First-principles data

Q: What does r2SCAN give for a nanosheet of GaInS2 (remark: doubtful: it includes the strain energy of another functional's geometry)?
A: The mixing energy relative to isostructural GaS and InS sheets is 13.27 meV per atom.